First-principles data

crystal	system	theory	remark	highest harmonic wavenumber of the defect's atoms, with the host held [cm-1]	Bader charge of that F [e]
F occupying the oxygen site in a-InGaZnO4 cooled from the melt at 270 K/ps	charge -1, as a fluoride ion, with two electrons trapped near it, with F bonded to Ga at 1.92 Å, In at 2.22 Å, Zn at 2.25 Å	r2SCAN	a learned potential made the glass; in a larger cell the conduction band may take its electrons	436	-0.81